Simulation summary

RhAlSr2O6 [Fm-3m]
functional: r²SCAN
bulk modulus: 182 GPa

C14H10O4Sn [P-1]
functional: r2SCAN+rVV10
energy above hull: 261 meV/atom
cohesive energy: 5.27 eV/atom
density: 1.96 g/cm³
formation energy with spin-orbit coupling: -0.228 eV/atom